First-principles data

We ran WC on the D019 Co₃Mo (0001) surface (#194) (thickness t = 8.1 Å) (remark: doubtful: it includes the strain energy of another functional's geometry) and found that its surface energy per unit area is 2.99 J/m².